DFT results

the reaction RhCl(PF3)2* → Rh(PF3)2* + Cl* on Rh(211) precovered with 5.6 Al per nm², 1.78 nm² cell
functional: harmonic transition-state theory on rev-vdW-DF2
remark: this method missed its lab check on clean surfaces' barriers; an adsorbed state may be short-lived; it may split as it lands; may be too fast, as any rise to the separated fragments isn't counted
log10 of the forward rate coefficient in s⁻¹ at 200 °C: 12.2
log10 of the forward rate coefficient in s⁻¹ at 300 °C: 12.2
log10 of the forward rate coefficient in s⁻¹ at 400 °C: 12.3

reaction TiCpCl3* + SiI3* → TiCpCl2* + SiClI3* on Si-terminated C49-TiSi2(021) (axes a < c < b)
functional: harmonic transition-state theory on optB88-vdW//rev-vdW-DF2
remark: the same calculation in rev-vdW-DF2 missed its lab check on barriers; an adsorbed state has a lower form, perhaps behind a barrier; the surface itself rearranges; an adsorbate has partly split; only an estimate, as no saddle converged; further bonds break past the saddle
log₁₀(k_1/s⁻¹), forward step, per site with θ = 1 for each adsorbed reactant, T = 200 °C: 6.2
log₁₀(k_1/s⁻¹), forward step, per site with θ = 1 for each adsorbed reactant, T = 300 °C: 7.2
log₁₀(k_1/s⁻¹), forward step, per site with θ = 1 for each adsorbed reactant, T = 400 °C: 7.9

reaction Ti(cyclo[CCHCHCHCH])* → Ti* + cyclo[CCHCHCHCH]* on Al-terminated γ-TiAl(110) precovered with 15.3 Al per nm², slab cell with a surface area of 1.37 nm²
functional: harmonic transition-state theory on r2SCAN+rVV10//rev-vdW-DF2
remark: the same calculation in rev-vdW-DF2 missed its lab check on clean surfaces' barriers; the surface itself rearranges; the layer rearranges into a higher form than its reference, and a lower one may exist; the barrier may be far too high, as the path may not begin at the reactant's lowest pose; the energy of spin polarization is rev-vdW-DF2's; only an estimate, as no saddle converged; the slab's lower magnetic state isn't used
log10 of the forward rate coefficient in s⁻¹ at 200 °C: -9.5
log10 of the forward rate coefficient in s⁻¹ at 300 °C: -5.5
log10 of the forward rate coefficient in s⁻¹ at 400 °C: -2.7

elementary step Al(C2H5)3* → Al(C2H5)2* + C2H5* over the Al termination of RuAl(100) in the presence of preadsorbed chlorine (5.6 atoms/nm²), slab cell with a surface area of 1.07 nm²
functional: harmonic transition-state theory on optB88-vdW//rev-vdW-DF2
remark: the same calculation in rev-vdW-DF2 missed its lab check on clean surfaces' barriers; the search may have missed a lower arrangement of the layer; may be too fast, as any rise to the separated fragments isn't counted
log10 of the forward rate coefficient in s⁻¹ at 200 °C: 10.5
log10 of the forward rate coefficient in s⁻¹ at 300 °C: 11.0
log10 of the forward rate coefficient in s⁻¹ at 400 °C: 11.4

H loss from adsorbed CH3CH2OH to give CH3CH2O* and H* on Ir(111) after preadsorption of 1.9 C5H5 per nm², slab cell with a surface area of 1.61 nm²
functional: harmonic transition-state theory on optB88-vdW//rev-vdW-DF2
remark: the same calculation in rev-vdW-DF2 missed its lab check on clean surfaces' barriers; the layer has a lower arrangement that the search missed
log10 of the forward rate coefficient in s⁻¹ at 200 °C: 6.8
log10 of the forward rate coefficient in s⁻¹ at 300 °C: 7.7
log10 of the forward rate coefficient in s⁻¹ at 400 °C: 8.4
common logarithm of the rate constant of the back reaction in s⁻¹ per site, at 300 °C and unit coverages: 7.6

reaction CH4* → CH3* + H* on Si-terminated tetragonal WSi2(112) precovered with 4.8 CH3 per nm², slab cell with a surface area of 1.24 nm²
functional: harmonic transition-state theory on r2SCAN+rVV10//rev-vdW-DF2
remark: the same calculation in rev-vdW-DF2 missed its lab check on clean surfaces' barriers
log10 of the forward rate coefficient in s⁻¹ at 200 °C: -11.7
log10 of the forward rate coefficient in s⁻¹ at 300 °C: -7.8
log10 of the forward rate coefficient in s⁻¹ at 400 °C: -5.1
common logarithm of the rate constant of the back reaction in s⁻¹ per site, at 300 °C and unit coverages: 0.3
common logarithm of the reaction probability per surface collision from the gas phase at 300 °C, layer blocking not included: -19.8

elementary step Zr(C2H4)Cl3* → ZrCl3* + C2H4* on the Al-terminated D0₂₃-ZrAl3(110) slab
functional: harmonic transition-state theory on r2SCAN+rVV10//rev-vdW-DF2
remark: the same calculation in rev-vdW-DF2 missed its lab check on barriers
log10 of the forward rate coefficient in s⁻¹ at 200 °C: 0.3
log10 of the forward rate coefficient in s⁻¹ at 300 °C: 2.5
log10 of the forward rate coefficient in s⁻¹ at 400 °C: 4.2
common logarithm of the rate constant of the back reaction in s⁻¹ per site, at 300 °C and unit coverages: 8.0

reaction SiF4* → SiF3* + F* on Si-terminated IrSi(011) (axes b < a < c) precovered with 15.3 Si per nm², slab cell with a surface area of 1.57 nm²
functional: harmonic transition-state theory on r2SCAN+rVV10//rev-vdW-DF2
remark: the same calculation in rev-vdW-DF2 missed its lab check on clean surfaces' barriers; the surface itself rearranges; the layer is metastable; DFT didn't follow the whole path
log10 of the forward rate coefficient in s⁻¹ at 200 °C: 4.5
log10 of the forward rate coefficient in s⁻¹ at 300 °C: 5.7
log10 of the forward rate coefficient in s⁻¹ at 400 °C: 6.6
common logarithm of the rate constant of the back reaction in s⁻¹ per site, at 300 °C and unit coverages: -5.2
reactive sticking coefficient at 300 °C (log10): -6.9